First-principles data

InGaAlAs3 (010) in Cm, d_slab = 4.1 Å; PBEsol; average distance from each atom to its closest neighbor 2.443 Å; distance between the top and bottom atomic planes of the slab 2.623 Å; minimum interatomic distance 2.408 Å
CuGaSSe in Cc; PBE; conduction-band effective mass 0.07 mₑ
ordered WS1.5Se0.5 in P3m1; LDA; theoretical width of the largest electronic gap close to EF 0.620 eV; theoretical occupied-unoccupied gap 0.620 eV
Th3Co3SnPb2 in Amm2; AM05; theoretical energy gap 0.00 eV